Simulation summary

(101)-oriented α-cristobalite SiO₂ with a single-silanol surface concentration of 4.9 × 10¹⁴ cm⁻², C atom (in C3H9Si; bonded to 3 H and Si; one of 3 alike) of the adsorbed product of the step O-H* + SiMe3Cl → O-SiMe3* + HCl, coverage = 0.61/nm2 by r²SCAN ΔSCF on r²SCAN+rVV10 geometries (remark: its lab check passed, but had no case like this; the product may have lower forms) -> core-level C 1s binding energy (from the vacuum level of the adsorbate-free surface, calibrated to one measured line) 289.59 eV
OH-terminated m-HfO₂(1̄11) (terminal OH: 2.3 nm⁻², bridging OH: 2.3 nm⁻²), C atom (in C3H9Si; bonded to 3 H and Si; one of 3 alike) of reacted SiMe3Cl (split into C3H9Si (on O) and Cl (on Hf)), coverage = 0.76/nm2 by HSE06 ΔSCF on r²SCAN+rVV10 geometries (remark: its lab check passed, but had no case like this; other products may be lower) -> core-level C 1s binding energy (from the vacuum level of the adsorbate-free surface, calibrated to one measured line) 289.32 eV